First-principles data

| compound | system | functional | remark | dopant or impurity segregation energy, bulk Mo substitutional site as zero (negative if trapped) [eV] |
|---|---|---|---|---|
| Mg at the Σ7 (321)[-111] symmetric tilt grain boundary in bcc Mo | substituting for Mo 0.8 Å from the boundary plane, one solute atom per 0.93 nm² | r2SCAN | this method missed its lab check | -0.24 |